* Zn2CdHg2Se2Te3 (Cm): PET-OMAD-S (machine-learned potential) formation energy -0.34 eV/atom
* Ta4Mo, (001) film, about 8 Å thick ({100} on the underlying cubic axes), with Zr for the outermost Ta: PBEsol spin polarisation near the Fermi level 7.91 %, largest local spin magnetic moment μ_spin 0.095 μB
* tetragonal ZnBeTe₂ (I4̄2d), (110) surface plane, film thickness 4.1 Å: r2SCAN electron affinity 2.78 eV
* Ta₂Zr₃C₅, (100)-oriented film, approx. thickness: 14 Å, orientation: {211} (parent cubic basis), substitution: Al for outermost Ta: PBEsol electronic density of states near the Fermi level (within about 0.2 eV) 0.368 states/eV per atom
* delafossite CuAlO2 (R-3m), Ta substituting for Cu, 6.25% Ta: r2SCAN lattice parameter along the a axis 2.848 angstrom, lattice parameter c 17.11 angstrom, average distance from the dopant site to its 2 nearest neighbors 1.961 angstrom, per-atom volume change ΔV/V0 1.241 %
* orthorhombic titanium arsenide (Cmcm): r2SCAN electronic density of states near the Fermi level (within about 0.4 eV) 0.528 states/eV per atom
* tetragonal Cr₄ZnCuS₈ (I4̄m2), neutral S-on-Cr antisite (S_Cr), 28-site supercell: HSE06 electronic density of states near the Fermi level (within about 0.4 eV) 0.097 states/eV per atom, spin polarisation near the Fermi level 77.07 %, total spin magnetic moment of the cell 20 μB, largest local spin magnetic moment μ_spin 2.918 μB
* tetragonal iridium dioxide (P4₂/mnm), Pd at the Ir position (Pd_Ir), sublattice concentration 1/8: BLYP electronic density of states near the Fermi level (within about 0.4 eV) 0.531 states/eV per atom
* rhombohedral In₄AuSb (R3̄m), (112̄0) surface plane, film thickness 9.2 Å: PBEsol surface energy per unit area 0.51 J/m^2
* tetragonal Zn₆BaSi₂ (P4/mmm), Hg at the Zn position (Hg_Zn) (12-fold site), sublattice concentration 1/24: PBEsol substitutional energy -0.05 eV
* hexagonal AlTi₄C₂S (P6̄m2), (112̄0) surface plane, film thickness 6.2 Å: PBEsol electronic density of states near the Fermi level (within about 0.2 eV) 0.577 states/eV per atom
* hexagonal SnAu₂Ba (P6₃/mmc), In at the Sn position (In_Sn), sublattice concentration 1/8: BEEF-vdW electronic density of states near the Fermi level (within about 0.4 eV) 0.502 states/eV per atom
* Au3Cu (I4/mmm), (100) surface, 5.9 Å film: r2SCAN work function Φ 4.95 eV
* monoclinic MgKSbBr₂Cl₄ (C2): r2SCAN V/N 31.2 Å³ per atom
* cubic CuPd₃ (Pm3̄m), (111) surface plane, film thickness 11.0 Å: MEAM (force field) surface energy per unit area 1.36 J/m^2
* orthorhombic Zn₃S₂Te (Imm2): HSE06 V/N 22.7 Å³ per atom
* tetragonal ScSrAs (I4/mmm): HSE06 (remark: doubtful: it includes the strain energy of another functional's geometry) formation energy -1.01 eV/atom
* cubic CrAsSe (P2₁3), (001) surface plane, film thickness 12.1 Å: HSE06 electron affinity 4.49 eV
* tetragonal RhZrMg₂ (P4mm), (110) surface plane, film thickness 6.9 Å: PBEsol surface energy per unit area 1.28 J/m^2
* Li3AgPb4Te4F4 (I-42m): r2SCAN average electron effective mass 0.33 mₑ
* monoclinic Ti₆C₃O₂ (C2/m), (110) surface plane, film thickness 4.3 Å: AM05 electronic density of states near the Fermi level (within about 0.2 eV) 0.796 states/eV per atom
* rhombohedral BiCd₂YO₆ (R3), neutral Cd vacancy (V_Cd) (site 2 of 2), 30-site supercell: HSE06 computed largest gap near EF 1.835 eV, computed energy of the lowest unoccupied state relative to the highest occupied state 1.206 eV, total spin magnetic moment of the cell 2 μB, largest local spin magnetic moment μ_spin 0.611 μB
* monoclinic Zr₈N₂O₃ (C2/m): PBEsol electronic density of states near the Fermi level (within about 0.4 eV) 0.469 states/eV per atom
* tetragonal Pb₃Mg₄Ba₄Ge (I4mm): r2SCAN compression modulus 31 GPa
* monoclinic Al₅Cu₃Ir₂ (C2/m): HSE03 computed band gap 0.00 eV
* stannite-type copper zinc tin sulfide, Bi at the S position (Bi_S), sublattice concentration 1/16: HSE06 computed energy of the lowest unoccupied state relative to the highest occupied state 0.000 eV
* monoclinic Cd₃Mg₃S₂Se₄ (Cm): r2SCAN lattice parameter along the a axis 15.52 angstrom, lattice constant b 4.225 angstrom, lattice parameter c 9.994 angstrom
* ZrWSi (Pnma), (001) surface, 8.2 Å film: PBEsol work function Φ 4.21 eV
* orthorhombic In₃Au₄Sb (Pmm2): PET-OMat-S (machine-learned potential) (remark: doubtful: it relaxed to a cell whose proportions differ from the given one's by over 8%) formation energy -0.18 eV/atom
* Pb4CdS5 (Immm), (100) surface, 8.2 Å film: r2SCAN (remark: doubtful: the cells may differ in a second way, such as a distortion that only some of them made, so their differences needn't come from the stated change) E_vac − E_VBM 4.89 eV
* tetragonal Ni₅Pd₂Fe (I4/mmm), (100) surface plane, film thickness 9.1 Å: PBEsol surface energy per unit area 2.32 J/m^2
* tetragonal tribarium silicate (I4/mcm), B at the Si position (B_Si), sublattice concentration 1/8: r2SCAN lattice parameter along the a axis 7.280 angstrom, lattice parameter c 11.21 angstrom, average distance from the dopant site to its 4 nearest neighbors 1.512 angstrom, per-atom volume change ΔV/V0 -1.038 %